DFT results

According to DFT-HSE06, Ta_i in cubic yttrium sesquioxide (remark: a lower state may be missing; an unsure finite-size correction; a charge may not be stable; this method missed its lab check on levels) has a zero phonon line (hole capture at charge +4) of 2.88 eV, a relaxation energy (hole capture at charge +4) of 1.12 eV, a mean phonon energy (hole capture at charge +4) of 64 meV, a lower bound on the Huang Rhys factor (hole capture at charge +4) of 17.6, a classical barrier to nonradiative capture (hole capture at charge +4) of 0.69 eV and an emission peak if radiative (hole capture at charge +4) of 1.76 eV. According to B3LYP-D4/C-PCM, the first intermediate in the aqueous cleavage of the Si-H bond of Si(SiH3)(PH2)(OH)-H (a cluster model of silicon with phosphorus) by OH⁻ (3 further explicit waters, etchant at 1 mol/L, associative path; at this point: adduct) has a Si-H distance (bond to the leaving group) of 1.495 Å.